Computed values

With DFT-r2SCAN, we obtain for Sr5Ti2N6 (space group P-1, no. 2) a hole mass 3° off [1−11] of 1.4 m_e, a hole mass 19° off [10−1] of 2.8 m_e and a hole mass 14° off [111] of 5.9 m_e. Calculations on Ho2Te5O13 (space group P-1, no. 2) with r2SCAN+rVV10 yield a hole mass 9° off [101] of 1.2 m_e, an effective hole mass at 9 degrees from the direction perpendicular to the a–c plane of 4.2 m_e and a hole mass 22° off [10−1] of 5.6 m_e. With DFT-r2SCAN, we obtain for La2MgHfO6 (space group P2_1/c, no. 14) a hole effective mass mh* at 12° from the (001) normal of 2.6 m_e, a hole mass along the b-axis of 2.8 m_e and an effective hole mass along a direction 12° from the a axis of 6.2 m_e. With r2SCAN+U, we obtain for AcMo3(BO3)4 (space group R32, no. 155) a hole effective mass in the ab plane of 9.8 m_e and a hole effective mass along c of 21 m_e. With r2SCAN+U, we obtain for Bi2CdCoO6 (space group P1, no. 1) a hole mass 24° off [111] of 2.5 m_e, a mh* (21° from b) of 3.8 m_e and a hole mass 17° off [10−1] of 7.8 m_e. With DFT-r2SCAN, we obtain for Ba3AlO4F (space group Pnma, no. 62) a hole mass along the b-axis of 1.9 m_e, a hole effective mass along c of 5.3 m_e and a hole effective mass along a of 18 m_e. Calculations on Cs3Sc(AsO4)2 (space group P-3m1) with DFT-r2SCAN yield a hole effective mass in the ab plane of 6.1 m_e and a hole effective mass along c of 3.2 m_e. With r2SCAN+rVV10, we obtain for AuPCl4 (space group P2_1/c, no. 14) a hole effective mass at 4 degrees from the crystallographic c direction of 0.31 m_e, a hole mass along the b-axis of 3.8 m_e and an effective mass of holes at 4° to the bc-plane normal of 5.4 m_e. With r2SCAN+U, we obtain for SrCo(SO4)2 (space group R-3) a hole effective mass in the ab plane of 4.4 m_e. Calculations on InGa2Sb3 (space group Cc, no. 9) with r2SCAN+rVV10 yield a hole effective mass mh* at 2° from the (001) normal of 0.24 m_e, an effective hole mass along a direction 2° from the a axis of 0.33 m_e and a hole mass along the b-axis of 0.37 m_e. Calculations on rubidium dihydrogen phosphite (space group P2_1/c, no. 14) with DFT-r2SCAN yield a hole effective mass mh* normal to the (001) plane of 12 m_e and a hole mass along the b-axis of 21 m_e. Calculations on YInTe3 (space group Ama2, no. 40) with r2SCAN+rVV10 yield a hole effective mass along a of 0.20 m_e, a hole effective mass along c of 0.83 m_e and a hole mass along the b-axis of 1.4 m_e. With r2SCAN+rVV10, we obtain for CsTlRhCl6 (space group P312, no. 149) a hole effective mass in the ab plane of 46 m_e. With DFT-r2SCAN, we obtain for Bi2SiO5 (space group Cmc21) a hole effective mass along a of 0.74 m_e, a hole mass along the b-axis of 2.8 m_e and a hole effective mass along c of 5.3 m_e. With r2SCAN+rVV10, we obtain for Rb2InP (space group Amm2, no. 38) a hole effective mass along c of 0.46 m_e, a hole mass along the b-axis of 1.1 m_e and a hole effective mass along a of 3.0 m_e. With r2SCAN+U+rVV10, we obtain for TlMoBr6 (space group P-1, no. 2) a mh* (20° from b) of 3.2 m_e, a hole effective mass at 4 degrees from the crystallographic c direction of 5.4 m_e and an effective mass of holes at 17° to the bc-plane normal of 7.3 m_e. With r2SCAN+rVV10, we obtain for Bi3InSn2Se8 (space group C2/m) a hole mass along the b-axis of 0.59 m_e, a hole mass 17° off [101] of 0.71 m_e and a hole mass 9° off [10−1] of 1.3 m_e. With DFT-r2SCAN, we obtain for BaMoN3 (space group C2/m, no. 12) a hole mass 13° off [10−1] of 1.6 m_e, a hole mass along the b-axis of 2.0 m_e and a hole mass 27° off [101] of 3.0 m_e. Calculations on CoMnPa2O8 (space group I-4, no. 82) with r2SCAN+U yield a hole effective mass in the ab plane of 2.1 m_e and a hole effective mass along c of 2.6 m_e. Calculations on MgIn4S7 (space group P-3m1, no. 164) with r2SCAN+rVV10 yield a hole effective mass in the ab plane of 3.2 m_e and a hole effective mass along c of 0.37 m_e. With r2SCAN+rVV10, we obtain for C10H20CdN10O10 (space group P-1) an effective hole mass along a direction 2° from the a axis of 19 m_e. With r2SCAN+rVV10, we obtain for NpP2S6 (space group P4_2/m, no. 84) a hole effective mass in the ab plane of 2.8 m_e and a hole effective mass along c of 3.7 m_e. Calculations on RbFeNpN3 (space group P-1) with DFT-r2SCAN yield a hole effective mass along a of 1.1 m_e, a hole effective mass mh* at 10° from the (001) normal of 14 m_e and a mh* (11° from b) of 44 m_e. Calculations on LaAsTe (space group Pnma, no. 62) with r2SCAN+rVV10 yield a hole effective mass along a of 0.27 m_e, a hole mass along the b-axis of 0.34 m_e and a hole effective mass along c of 1.4 m_e.